monoclinic hafnium oxide, barium–tantalum complex (Ba_Hf–Ta_Hf), net spin 1 μB at charge +2 and 0 μB at charge +1 by DD-r²SCAN (remark: the host itself traps this carrier about as well) -> E(+1/+2) - E_VBM 1.00 eV, E_CBM - E(+1/+2) 5.58 eV
hydroxylated α-Al2O3(1-102), with 4.1 terminal OH and 4.1 bridging OH per nm², after replacing 8.2 OH per nm² by Cl, 1.22 nm² cell by r²SCAN+rVV10 (remark: a rebuilt layer, which a real surface needn't reach; the starting surface has a lower form) -> mean q_Bader(Al) before modification, lifted surface Al bonded to 2 added Cl atoms 2.58 e, Bader charge after modification (mean), lifted surface Al bonded to 2 added Cl 2.53 e